Calculated properties

According to r2SCAN, Ca2NiRhGa (space group Imm2) has an occupation n_3d per Ni atom of 9.0, a mean energy of the filled nickel 3d states measured from the Fermi level of -1.50 eV, an occupation n_4d per Rh atom of 8.7, a mean energy of the filled rhodium 4d states measured from the Fermi level of -2.17 eV, an occupation n_4s per Ga atom of 1.5 and a mean energy of the filled gallium 4s states measured from the Fermi level of -6.58 eV.
At the r2SCAN+rVV10 level, AuK₆I₅ (space group C2/m, monoclinic) shows an occupation n_3p per K atom of 6.0, a mean energy of the filled potassium 3p states measured from the valence band edge of -12.47 eV, an occupation n_5d per Au atom of 10, a mean energy of the filled gold 5d states measured from the valence band edge of -0.85 eV, an occupation n_5p per I atom of 5.7 and a mean energy of the filled iodine 5p states measured from the valence band edge of -0.84 eV.
According to r2SCAN+rVV10, Cs3Bi3PaSe8 (space group R-3m) has an occupation n_5f per Pa atom of 1.8, a mean energy of the filled protactinium 5f states measured from the valence band edge of -0.99 eV, an occupation n_4p per Se atom of 4.7 and a mean energy of the filled selenium 4p states measured from the valence band edge of -3.03 eV.
According to r2SCAN, Y2MgGeO6 (space group R-3) has an occupation n_2p per O atom of 5.1 and a mean energy of the filled oxygen 2p states measured from the valence band edge of -1.95 eV.